crystal & space group & theory & result \\
\hline
beta-dirhodium trioxide & - & r²SCAN & hole effective mass along b 3.6 m_0; hole effective mass along the a axis 4.5 m_0; hole effective mass along c 6.7 m_0 \\
RbAuPSe$_{2}$S & C2/m, No. 12 & r²SCAN+rVV10 & hole effective mass along b 0.44 m_0; hole mass m$_{h}$ at 2 degrees from [10−1] 1.6 m_0; hole mass m$_{h}$ at 23 degrees from [101] 2.0 m_0 \\
Na$_{3}$Cr$_{2}$TiSe$_{6}$ & C2/m, No. 12 & r²SCAN & effective mass of holes at 13° to the a-axis 0.64 m_0; hole effective mass along b 2.9 m_0; effective mass of holes at 13° to the ab-plane normal 4.6 m_0 \\
RbAlThS$_{4}$ & P2$_{1}$/m, No. 11 & r²SCAN+rVV10 & hole effective mass along b 0.27 m_0; hole effective mass along the a axis 2.6 m_0; out-of-plane hole effective mass (⊥ ab) 20 m_0 \\
NaNO & P2$_{1}$/c, No. 14 & r²SCAN & hole eff. mass (5° from c) 4.3 m_0; hole effective mass along b 9.9 m_0; hole eff. mass (5° from bc-plane normal) 10 m_0 \\
CdScIO$_{6}$ & P-31c, No. 163 & r²SCAN & hole eff. mass (ab plane) 2.8 m_0; hole effective mass along c 4.3 m_0 \\
In$_{4}$AtBr$_{3}$ & Cmmm, No. 65 & r²SCAN+rVV10 & hole effective mass along c 0.20 m_0; hole effective mass along the a axis 0.20 m_0; hole effective mass along b 0.38 m_0 \\
C$_{6}$H$_{6}$AsBrO$_{3}$ & P2$_{1}$/c, No. 14 & r²SCAN+rVV10 & hole mass m$_{h}$ at 3 degrees from [101] 2.2 m_0; hole effective mass along b 9.9 m_0; hole mass m$_{h}$ at 8 degrees from [10−1] 49 m_0 \\